Formula & Space group & Case & Method & Remark & Formation energy E$_{f}$ [eV] \\
\hline
TaFePt$_{2}$ & P4/mmm, tetragonal & neutral Pt vacancy (V$_\text{Pt}$), 32-atom simulation cell, with respect to the elemental phases & SevenNet-l3i5 (machine-learned potential) & - & 2.21 \\
La$_{2}$Rh$_{3}$Ge & R-3m, rhombohedral & neutral Ge vacancy (V$_\text{Ge}$), 24-atom simulation cell, with respect to the elemental phases & DFT-r2SCAN & - & 2.92 \\
SrLaCoH$_{6}$ & F-43m, cubic & neutral Co vacancy (V$_\text{Co}$), 36-atom simulation cell, with respect to the elemental phases & rev-vdW-DF2 & doubtful: it includes the strain energy of another functional's geometry & 0.82 \\
Ti$_{3}$MnPd$_{4}$ & P4/mmm, tetragonal & neutral Ti vacancy (V$_\text{Ti}$) (14-fold site), 32-atom simulation cell, with respect to the elemental phases & DFT-r2SCAN & doubtful: it includes the strain energy of another functional's geometry & 3.09 \\
NbW$_{3}$Mo$_{2}$C$_{3}$ & P3m1, trigonal & neutral interstitial C (C$_\text{i}$), 36-atom simulation cell, with respect to the elemental phases & SevenNet-0 (machine-learned potential) & - & 0.12 \\
alpha-Cs$_{2}$CdI$_{4}$ & - & neutral I vacancy (V$_\text{I}$) (4-fold site), 28-atom simulation cell, with respect to the elemental phases & DFT-HSE06 & doubtful: it includes the strain energy of another functional's geometry & 2.70 \\
VWRh6 & P-6m2 & neutral Rh vacancy (site 1 of 2), 24-atom cell, from the pure elements & DFT-HSE06 & doubtful: it includes the strain energy of another functional's geometry & 2.86 \\
Mg$_{2}$RuSn & P6$_{3}$/mmc, hexagonal & neutral Mg-on-Ru antisite (Mg$_\text{Ru}$), 32-atom simulation cell, with respect to the elemental phases & PET-OMAD-S (machine-learned potential) & - & 0.75 \\
Ge$_{7}$Si$_{4}$C & Cm, monoclinic & neutral Ge vacancy (V$_\text{Ge}$) (site 4 of 7), 36-atom simulation cell, with respect to the elemental phases & DFT-PBEsol & - & 2.78 \\
Ag2CuVTe4 & P-42m & neutral Cu-on-Ag antisite, 32-atom cell, from the pure elements & r²SCAN-L & doubtful: it includes the strain energy of another functional's geometry & -0.23 \\
HfCo2NiSi5 & P3m1 & neutral N interstitial, 36-atom cell, from the pure elements & DFT-PBEsol & - & -1.24 \\
ScNi$_{4}$Cu & F-43m, cubic & neutral Cu-on-Ni antisite (Cu$_\text{Ni}$), 24-atom simulation cell, with respect to the elemental phases & DFT-r2SCAN & - & 0.10 \\
Nb$_{4}$B$_{2}$SnS & P-6m2, hexagonal & neutral S vacancy (V$_\text{S}$), 32-atom simulation cell, with respect to the elemental phases & BEEF-vdW & doubtful: it includes the strain energy of another functional's geometry & 3.57 \\
ordered BeSe$_{0.5}$Te$_{0.5}$ & P-4m2, tetragonal & neutral Se vacancy (V$_\text{Se}$), 32-atom simulation cell, with respect to the elemental phases & DFT-HSE06 & doubtful: it includes the strain energy of another functional's geometry & 5.36 \\
HfIrAl5 & P4/mmm & neutral Ir-on-Al antisite (11-fold site), 56-atom cell, from the pure elements & DFT-r2SCAN & - & -0.35 \\
HfPdCu & P4/nmm & neutral Cu vacancy, 24-atom cell, from the pure elements & DFT-HSE06 & doubtful: it includes the strain energy of another functional's geometry & 1.49 \\
NaTlSbCl6 & P312 & neutral O interstitial, 27-atom cell, from the pure elements & DFT-PBEsol & - & -0.03 \\
Pd$_{3}$Cu$_{5}$ & Cmmm, orthorhombic & neutral Cu vacancy (V$_\text{Cu}$) (site 3 of 3), 32-atom simulation cell, Pd-rich chemical potentials & DFT-HSE06 & doubtful: it includes the strain energy of another functional's geometry & 0.95 \\
AsNbO$_{4}$ & Pc, monoclinic & neutral As-on-Nb antisite (As$_\text{Nb}$), 24-atom simulation cell, with respect to the elemental phases & rSCAN & doubtful: it includes the strain energy of another functional's geometry & 6.03 \\
Fe$_{11}$Co$_{2}$Pt$_{2}$Ni & Pmm2, orthorhombic & neutral Fe vacancy (V$_\text{Fe}$) (next to 8 Fe), 32-atom simulation cell, with respect to the elemental phases & DFT-r2SCAN & - & 1.72 \\
BaRhBiO$_{6}$ & P312, trigonal & neutral interstitial Bi (Bi$_\text{i}$), 27-atom simulation cell, with respect to the elemental phases & DFT-r2SCAN & - & -1.91 \\
ZrIn6 & Fm-3m & neutral In vacancy, 28-atom cell, In-rich & DFT-r2SCAN & - & 0.04 \\
Sr$_{2}$MgPt$_{4}$Ga$_{3}$ & P-4m2, tetragonal & neutral Pt-on-Ga antisite (Pt$_\text{Ga}$) (8-fold site), 40-atom simulation cell, with respect to the elemental phases & DFT-PBEsol & - & 0.48 \\
Mn$_{3}$Fe$_{3}$Ge$_{2}$ & P-6m2, hexagonal & neutral B interstitial defect (B$_\text{i}$), 24-atom simulation cell, with respect to the elemental phases & DFT (LDA) & doubtful: it includes the strain energy of another functional's geometry & -1.02 \\